Computed values

HfAuCuIn, film with its surfaces parallel to the (110) planes, thickness ≈ 9 Å, Ag substituted for the outermost Cu
functional: vdW-DF3-opt1
work function: 4.80 eV

tetragonal Ta$_{3}$TiVC$_{5}$ in I4mm, (110) facet, 4.4 Å thick
functional: DFT (PBEsol)
work function: 3.52 eV

hexagonal HfCoAl in P$\bar{6}$2m, (10$\bar{1}$0) facet, 17.7 Å thick
functional: r2SCAN meta-GGA
work function: 4.04 eV

tetragonal Ti$_{4}$VPd$_{3}$ in P4/mmm, (110) facet, 10.2 Å thick
functional: GAM
remark: doubtful
work function: 3.78 eV